Computed values

AlB2 in P6/mmm by WC => electronic density of states near the Fermi level (within about 0.2 eV) 0.125 states/eV per atom
BaInTe₂F in P4/mmm by r2SCAN => electronic density of states near the Fermi level (within about 0.2 eV) 0.300 states/eV per atom, Hill-averaged shear modulus G_H 21.57 GPa, polycrystalline Young's modulus (Hill) 56.03 GPa, elastic stiffness c11 88.73 GPa, elastic stiffness c12 27.81 GPa, elastic stiffness c13 23.26 GPa
In₄AlP₂Sb₃ in C2 by N12 => electronic density of states near the Fermi level (within about 0.2 eV) 0.418 states/eV per atom
rock-salt InP in Fm-3m by HSEsol => electronic density of states near the Fermi level (within about 0.2 eV) 0.432 states/eV per atom, average Fermi velocity 8.038 10⁵ m/s, Hill-averaged shear modulus G_H 47.42 GPa, polycrystalline Young's modulus (Hill) 121.7 GPa, elastic stiffness c11 178.6 GPa, elastic stiffness c12 51.15 GPa; vs experiment: InP (F-43m): shear modulus 33 GPa, Young's modulus 95 GPa (polycrystal)
InBi₂ in P6/mmm, under uniaxial strain of +0.8% in the [11̄00] direction by LDA => electronic density of states near the Fermi level (within about 0.2 eV) 0.517 states/eV per atom
Ti₂Cu₃ in I4/mmm, under biaxial strain of +0.5% in the (001) plane by optB88-vdW => electronic density of states near the Fermi level (within about 0.2 eV) 0.876 states/eV per atom, spin polarization P close to the Fermi level -6.38 %, maximum spin magnetic moment on a single atom 0.300 μB
Sr₂Pd₄As₃Sb in P4̄m2 by r2SCAN+SOC => electronic density of states near the Fermi level (within about 0.2 eV) 0.490 states/eV per atom
HoMn2 in Fd-3m by LDA (VWN) => electronic density of states near the Fermi level (within about 0.2 eV) 4.117 states/eV per atom, spin polarization P close to the Fermi level -76.81 %